DFT (r2SCAN) predicts that rhombohedral zinc iron chromium selenide Zn3FeCr8Se16 (#160) has a μ_Fe of -3.32 μ_B.
r2SCAN+rVV10 predicts that rhombohedral platinum sesquisulfide (#166) has a Fermi-level DOS including spin-orbit effects of 0.20 per eV per atom and a cohesive energy Ec including the spin-orbit interaction of 4.46 eV/atom.
DFT (r2SCAN) predicts that Sc4MgPt5 (P4/mmm) has an imaginary part of the interband dielectric function at 3 eV of 3.8 and an imaginary part of the interband dielectric function at 5 eV of 16.
DFT (r2SCAN) gives tetragonal molybdenum manganese platinum nitride MoMn2PtN (#123) a Fermi-level DOS including spin-orbit effects of 0.72 per eV per atom.
DFT (r2SCAN) predicts that monoclinic PtSc6Se3S2 (#12) has an E_f of -1.81 eV/atom.
DFT (r2SCAN) predicts that monoclinic Pt2Cm5O12 (#12) has an average volume per atom of 14.2 A^3/atom.
r2SCAN+rVV10 predicts that K2AmCl6 (P21/c) has a size of the spin moment per americium atom with spin-orbit interaction included of 4.85 μ_B and a spin contribution to the total magnetic moment with SOC of 4.85 μB per formula unit.
DFT (r2SCAN) predicts that monoclinic intermetallic Ba2Zn3Al (#8) has a single-crystal elastic constant C44 of 6.3 GPa, a single-crystal elastic constant C55 of 16.3 GPa, a single-crystal elastic constant C66 of 18.3 GPa, a single-crystal elastic constant C15 of -13.8 GPa, a single-crystal elastic constant C25 of 11.9 GPa and a single-crystal elastic constant C35 of -4.7 GPa.
r2SCAN+U gives PbFe(BO3)2 (R-3) a μ_Pb of -0.15 μ_B and a μ_Fe of 4.02 μ_B.
DFT (r2SCAN) gives monoclinic NaNdSiS4 (#11) a b-axis hole effective mass of 0.45 m_e, an effective mass of holes at 2° to the ab-plane normal of 2.8 m_e and a m* of holes at 2° from the a-axis of 3.4 m_e.
r2SCAN + SOC predicts that orthorhombic La2SeS2 (#36) has a valence-band spin splitting Δv of 0.00 meV, a VB spin-splitting coefficient α of 0.09 eV Å and a spin splitting of the conduction band of 0.00 meV.
DFT (r2SCAN) predicts that monoclinic hafnium antimonide Hf5Sb (#12) has an average Hf Bader charge of 0.29 e and an average Sb Bader charge of -1.46 e.
DFT (r2SCAN) predicts that rhombohedral intermetallic Sc2IrAl3 (#166) has a scandium electric field gradient (Vzz) of 0.31 ×10²¹ V/m², a quadrupole asymmetry parameter for scandium of 0.00, an abs(CQ) for Sc of 1.64 MHz, a highest nuclear quadrupole resonance frequency of scandium of 0.351 MHz, an aluminum electric field gradient (Vzz) of -1.68 ×10²¹ V/m² and a quadrupole asymmetry parameter for aluminum of 0.10.
r2SCAN+rVV10 gives tetragonal intermetallic CaZrBi (#139) a CIE 1976 lightness of 65, a CIELAB a* (+ red, − green) of 1, a CIE b* of -5 and a C* value in CIELAB color space of 5.
r2SCAN+rVV10 gives rhombohedral cesium terbium plutonium sulfide Cs3Tb3PuS8 (#166) a 5p-projected electron count per Cs site in the occupied bands of 6.0, an occupied Cs 5p band centre relative to the VBM of -8.12 eV, a 5d-projected electron count per Tb site in the occupied bands of 1.8, a 6d-projected electron count per Pu site in the occupied bands of 2.4, a 5f-projected electron count per Pu site in the occupied bands of 5.0 and an occupied Pu 5f band centre relative to the VBM of -1.23 eV.
DFT (r2SCAN) gives hexagonal Hf4C2SbP (#187) a 5d-projected electron count per Hf site in the occupied bands of 3.0, a 2p-projected electron count per C site in the occupied bands of 3.4, an occupied C 2p band center relative to the Fermi level of -3.59 eV, a 5s-projected electron count per Sb site in the occupied bands of 1.5, an occupied Sb 5s band center relative to the Fermi level of -10.17 eV and a 5p-projected electron count per Sb site in the occupied bands of 3.5.
DFT (r2SCAN) predicts that IrSiSe (P21/c) has a 5d-projected electron count per Ir site in the occupied bands of 8.0, an occupied Ir 5d band centre relative to the VBM of -2.93 eV, a 3p-projected electron count per Si site in the occupied bands of 2.5, an occupied Si 3p band centre relative to the VBM of -3.56 eV, a 4p-projected electron count per Se site in the occupied bands of 4.3 and an occupied Se 4p band centre relative to the VBM of -3.80 eV.
DFT (r2SCAN) gives rhombohedral zinc manganese chromium selenide Zn3MnCr8Se16 (#160) a manganese electric field gradient (Vzz) of -0.112 ×10²¹ V/m², a quadrupole asymmetry parameter for manganese of 0.00, an abs(CQ) for Mn of 0.896 MHz and a highest nuclear quadrupole resonance frequency of manganese of 0.269 MHz.
r2SCAN+rVV10 shifted to the HSE06 gap predicts that C16H18Cl2N2O10Pd (P-1) has a zero-frequency electronic refractive index of 1.73, an optical permittivity ε_opt of 2.99, a refractive index n (λ = 589 nm) of 1.77, a double refraction at long wavelengths of 0.253, a birefringence (λ = 589 nm) of 0.274 and a V-number of 27.
DFT (r2SCAN) gives tetragonal strontium iridium platinum germanide SrIrPtGe2 (#129) a resistivity × MFP, worst axis of 42.4 ×10⁻¹⁶ Ω m².
DFT (r2SCAN) gives monoclinic intermetallic Mg16MnAl12 (#8) a bulk modulus B0 of 55 GPa.
r2SCAN+rVV10 gives Y4ScTe5 (I4/mmm) a resistivity × MFP, worst axis of 140 ×10⁻¹⁶ Ω m².
DFT (r2SCAN) predicts that tetragonal intermetallic FeIr5In4 (#123) has a log-log slope of magnetic moment versus volume of 0.53 and an inverse volume compressibility of 205 GPa.
DFT (r2SCAN) predicts that tetragonal ScCoBC (#129) has a resistivity × MFP, worst axis of 84.4 ×10⁻¹⁶ Ω m².